First-principles data

Crystal	Symmetry	Functional	Negative of the RPA formation enthalpy per unit volume [kJ/cm³]
orthorhombic Cd4TeSe3	#25	derived from r²SCAN+rVV10 and from the RPA on formation and cohesion (on r²SCAN's orbitals)	3.63